Computed values

At the PET-MAD-S 1.6 (machine-learned potential) level, the magnesium zinc cadmium telluride MgZn2CdTe4 (space group Pm, no. 6) (remark: without LO-TO splitting) shows a highest optical phonon frequency at Γ of 264 1/cm.
At the DFT-PBEsol level, Hf2Zr2CN (space group Cmmm, no. 65) (remark: without LO-TO splitting) shows a highest optical phonon frequency at Γ of 618 1/cm.
At the PET-MAD-S 1.6 (machine-learned potential) level, the hafnium tantalum tungsten carbide HfTa2W3C6 (space group P4mm, no. 99) (remark: without LO-TO splitting) shows a highest optical phonon frequency at Γ of 661 1/cm.
According to PET-OMat-S (machine-learned potential), WRuIr2 (space group I-4m2) (remark: without LO-TO splitting) has a highest optical phonon frequency at Γ of 174 1/cm.
At the DFT (r2SCAN) level, In3PAsSb (space group P3m1, no. 156) (remark: without LO-TO splitting) shows a highest optical phonon frequency at Γ of 302 1/cm.
At the optPBE-vdW level, intermetallic VZnAl2 (space group I-4m2, no. 119) (remark: without LO-TO splitting) shows a highest optical phonon frequency at Γ of 347 1/cm.
At the DFT (r2SCAN) level, intermetallic TaCo2Al (space group Fm-3m, no. 225) (under uniaxial strain of -1.5% in the [110] direction) (remark: without LO-TO splitting) shows a highest optical phonon frequency at Γ of 340 1/cm.
According to r2SCAN+D3(BJ), the zirconium molybdenum oxide ZrMo2O8 (space group C2/m, no. 12) ([100], [010] shear strain component = +3.38%) (remark: without LO-TO splitting) has a highest optical phonon frequency at Γ of 998 1/cm.
At the DFT (r2SCAN) level, In4GaAs4Sb (space group R3m, no. 160) (remark: without LO-TO splitting) shows a highest optical phonon frequency at Γ of 248 1/cm.
According to DFT-PBEsol, vacancy-ordered double perovskite Rb2SnBr6 (+0.75% (001) biaxial strain) (remark: without LO-TO splitting) has a highest optical phonon frequency at Γ of 212 1/cm.
At the r2SCAN+D4 level, KAlSiO4 (space group I-4) (+3.6% biaxial strain in the (110) plane) (remark: without LO-TO splitting) shows a highest optical phonon frequency at Γ of 1025 1/cm.
At the DFT-PBEsol level, the scandium zinc bismuth oxide ScZn2BiO6 (space group R3, no. 146) (remark: without LO-TO splitting) shows a highest optical phonon frequency at Γ of 622 1/cm.
According to r2SCAN+D3(BJ), the chromium iridium selenide CrIrSe (space group Cmcm, no. 63) (at the lattice parameters of CrIrTe) (remark: without LO-TO splitting) has a highest optical phonon frequency at Γ of 336 1/cm.
According to SevenNet-l3i5 (machine-learned potential), BaRu2BP (space group I4mm, no. 107) (remark: without LO-TO splitting) has a highest optical phonon frequency at Γ of 555 1/cm.
At the HSE03 level, the nickel boride Ni2B (space group I4/mcm, no. 140) (-1% (001) biaxial strain) (remark: without LO-TO splitting) shows a highest optical phonon frequency at Γ of 475 1/cm.
At the GFN1-xTB (tight binding) level, SnGe6Si (space group P3m1) (at 1 GPa) (remark: without LO-TO splitting) shows a highest optical phonon frequency at Γ of 319 1/cm.